Calculated properties

substitutional N at the O site in amorphous InGaZnO4 quenched at 270 K/ps, at an O site originally bonded to Ga at 1.83 Å, Zn at 2.02 Å, In at 2.14 Å, In at 2.21 Å, Fermi level at the conduction band minimum, against ½N2 and ½O2 by HISS (remark: a learned potential made the glass; not checked against measurements, and a related check on crystals missed; a single hole may be bound too weakly; one site in one model) -> formation energy in charge state 0 5.26 eV
BO on the (0001) surface of ruthenium by RPBE//rev-vdW-DF2 (remark: the same calculation in rev-vdW-DF2 missed its lab check) -> formation energy w.r.t. BH3(g) + H2O(g) + H2(g) -1.65 eV